First-principles data

Mo(110) (bare) against a-Si3N4 terminated by NH2 at 4.3 per nm² and NH at 4.3 per nm², initial uptake of Mo(CO)6 after the inhibitor 1,3-dimethylimidazol-2-ylidene (100 Pa; a layer with a one-molecule gap in each cell wherever it stays), p_precursor = 10 Pa by transition-state theory on rev-vdW-DF2//r²SCAN+rVV10 (no better than guessing on published processes) (remark: this method missed its lab check on sticking probabilities; first steps on ideal surfaces, not a film's selectivity; one patch of a glass that a learned potential made; the slab has a lower form; this approach missed its lab check on selectivity; uptake on Mo(110) is rough) => log10 of the uptake rate on Mo(110) over that on Si3N4 (150 °C) 13.2, log10 of the uptake rate on Mo(110) over that on Si3N4 (250 °C) 11.5, log10 of the uptake rate on Mo(110) over that on Si3N4 (350 °C) 10.3